Simulation summary

LuScAl4S8 [No. 12] by DFT-PBEsol -> minimum optical phonon frequency ω_min at the Γ point (imaginary modes negative) 82.20 cm^-1
LiAgTe [No. 187] by DFT-PBEsol -> minimum optical phonon frequency ω_min at the Γ point (imaginary modes negative) -41.23 cm^-1
K2HgSnSe4 [No. 121], (001) biaxial strain, ε = +1.5% by DFT-HSE06 -> minimum optical phonon frequency ω_min at the Γ point (imaginary modes negative) 38.01 cm^-1
In4P3Sb [Amm2], +1.5% biaxial strain in the (100) plane by PET-MAD-S 1.6 (machine-learned potential) -> minimum optical phonon frequency ω_min at the Γ point (imaginary modes negative) 41.13 cm^-1